{"formula": "MoSi2-type TaNi2", "case": "r²SCAN geometry", "xc": "HSE06 + Boltzmann transport with a constant mean free path", "remark": "not checked against measurements; the lattice has imaginary phonons at 295 K in one or more functionals", "orbital MR (B ⊥ I, Bλ = 100 T nm, three-axis average) [%]": 0.27, "orbital MR (B ⊥ I, Bλ = 1000 T nm, three-axis average) [%]": 17, "longitudinal orbital magnetoresistance Δρ/ρ at Bℓ = 100 T nm, averaged over three axes [%]": 0.13, "longitudinal orbital magnetoresistance Δρ/ρ at Bℓ = 1000 T nm, averaged over three axes [%]": 8.0}